When a W-for-In substitution paired with the In vacancy in InGaZnO4 [P2/m, monoclinic] (Ga and Zn ordered in rows, charge +1, spin 1/2, on the In site with 6 O at a mean 2.19 Å and the In site with 6 O at a mean 2.19 Å, about C1 symmetry, nucleus: In with 6 O at 2.12 to 2.25 Å, 2.22 Å from the atom with the most spin) is calculated with HSE06, the quadrupole coupling eQVzz/h of ¹¹⁵In is 161 MHz, the field-gradient asymmetry η is 0.51, the net spin on the atom (in its Voronoi cell) is -0.005 electrons, the net s spin on the atom (in its PAW sphere) is -0.004 electrons and the net p spin on the atom (in its PAW sphere) is -0.005 electrons.

When a N-for-O substitution paired with a N-for-O substitution in bixbyite In2O3 [Ia-3, cubic] (charge +1, spin 1/2, about C2 symmetry, nucleus: In with 5 O at 2.11 to 2.24 Å and 1 N at 2.30 Å, 2.3 Å from the atom with the most spin, mean of 2 alike) is calculated with PBEsol on HSE06 geometries, the quadrupole coupling eQVzz/h of ¹¹⁵In is -110 MHz and the net spin on the atom (in its Voronoi cell) is 0.004 electrons.